Computed values

Formula, Space group, Case, Method, E_vac − E_VBM [eV]
ThRu4P12, Im-3, "(110) face, terminated by a half layer of P, with Ru2P2 beneath, from the bulk band edges", DFT-r2SCAN, 4.5